At the LAK on r2SCAN geometries level, an In atom (bonded to 4 O at 2.03 to 2.12 Å) in non-crystalline InGaZnO₄ formed by cooling at 270 kelvin per picosecond (defect-free quenched configuration #7) (remark: such values missed their lab check, which had only other elements; a learned potential made the glass) shows a ¹¹⁵In NMR quadrupolar coupling parameter C_Q of 185 MHz.